Computed values

crystal	system	theory	remark	E_f + Em (lowest formation energy, long-range migration barrier), q = +1 [eV]
H_i defect in amorphous In-Sn oxide, cation ratio In:Sn = 9:1	sample-averaged, Fermi level at the conduction band minimum (n-type limit), ½H₂ reference	r²SCAN	a learned potential made the glass; the activation energy is too high, to judge by measurements on In-Ga-Zn oxides	-0.46
interstitial hydrogen in amorphous InGaZnO₄	realization no. 5 of the 168-atom cell, electron chemical potential at the CBM, atomic reference ½H₂	HISS	a learned potential made the glass; the activation energy is too high, to judge by measurements	0.62
H_i defect in amorphous In-Zn oxide, cation ratio In:Zn = 1:2	realization no. 7 of the 156-atom cell, electron chemical potential at the CBM, atomic reference ½H₂	HSE	a learned potential made the glass; the activation energy is too high, to judge by measurements; corrected for the glass's own relaxation	-0.24
H interstitial in amorphous In-Sn-Zn-O (In:Sn:Zn = 1:1:1)	realization no. 6 of the 150-atom cell, electron chemical potential at the CBM, atomic reference ½H₂	DD-PBE0	a learned potential made the glass; the activation energy is too high, to judge by measurements on In-Ga-Zn oxides	0.38